HSEsol run on SiPN in Pm, No. 6 finished: formation energy from the elements = -0.66 eV atom⁻¹
r²SCAN run on LuIrBe intermetallic in P6₃/mmc, No. 194 finished: formation energy from the elements = -0.74 eV atom⁻¹
GGA-PBE run on ScHf2O6 in P42/mnm finished: formation energy from the elements = -3.15 eV atom⁻¹
r²SCAN run on potassium sodium telluride (K₂Na₄Te₃) in I4/mmm, No. 139 finished: formation energy from the elements = -1.18 eV atom⁻¹